[B2GP-PLYP-D3(BJ)//ωB97X-D3(BJ)] reaction HONO(g) + e⁻ → NO(g) + OH⁺(g) + 2e⁻, parent molecule: nitrous acid (remark: this method's mean absolute error is over its lab check's limit): thermochemical threshold energy at 0 K = 14.85 eV